When rhombohedral IrCu6Al (R-3m) (-2% biaxial strain in the (0001) plane) is calculated with MACE-MPA-0 (machine-learned potential), the strain energy Es is 9.917 meV per atom and the ⟨σ∥⟩ (tension positive) is -6.421 GPa.
When L12 AgPt3 (Pm-3m) is calculated with LDA (remark: doubtful), the mean Fermi velocity ⟨vF⟩ is 4.164 10⁵ m/s.
We ran PBE+D3 on monoclinic SbGaSe2Te (Cm) (+1% biaxial strain in the (100) plane) (remark: doubtful) and found that its density of electronic states g(E) within roughly 0.2 eV on either side of the Fermi level is 0.165 states/eV per atom.
We ran WC on rutile HfO2 (remark: doubtful: it includes the strain energy of another functional's geometry) and found that its ΔHf is -3.59 eV per atom. In experiments on HfO2 (monoclinic, P21/c), the formation enthalpy is -1113 kJ/mol, or -3.845 eV/atom (298 K).